First-principles data

When Si₃C₂ [Cm] ((001) biaxial strain, ε = +0.8%) is calculated with HSE, the calculated band gap is 0.00 eV. We ran GGA-PBEsol on AlSiP [R3m] ((112̄0) biaxial strain, ε = +0.75%) and found that its calculated band gap is 0.93 eV. We ran HSE06+D3 on Hf2ZrSSe5 [Cm] and found that its calculated band gap is 1.20 eV. When Rb2AgBi [Cmcm] is calculated with DD-PBE0, the calculated band gap is 1.28 eV. When monoclinic As₂Se₃ [P2₁/c] (biaxially strained by +2.25% in the (010) plane, cell otherwise fixed) is calculated with HSE12, the calculated band gap is 2.41 eV. When unstrained As2Se3 (P21/c) is measured, the band gap is 1.8 eV. When MgZr2Au [P4mm] is calculated with r²SCAN, the calculated band gap is 0.00 eV. When ordered In₀.₂₅Ga₀.₅Al₀.₂₅As [R3m] (using the InGa₂AlP₄ cell parameters) is calculated with MGGAC, the calculated band gap is 1.61 eV. When Cr₂LaSi₂C [P4/mmm] is calculated with GGA-PBEsol, the calculated band gap is 0.00 eV. We ran HSE on MgScCuPt [P4mm] and found that its calculated band gap is 0.00 eV. When Pb₃BaTe₄ [Cmmm] is calculated with HSE, the calculated band gap is 1.54 eV. We ran HSE on AgCuCdSiSe4 [I-4] (on the lattice of AgCuZnSiSe4) and found that its calculated band gap is 1.67 eV. When La₃MgN [Pm3̄m] is calculated with HSE, the calculated band gap is 0.00 eV. We ran r²SCAN on Cd₂MgS₂Se [I4̄m2] and found that its calculated band gap is 1.87 eV. When PdK₄P₂S₈ [P1̄] is calculated with evGW0@PBEsol, the calculated band gap is 3.68 eV. We ran r2SCAN+D3(BJ) on HfNI [P4/nmm] (using the ThNI cell parameters) (remark: doubtful: two programs disagree under rVV10) and found that its calculated band gap is 1.38 eV. When Cu₃AsSe₃S [R3m] is calculated with MN15-L, the calculated band gap is 0.00 eV.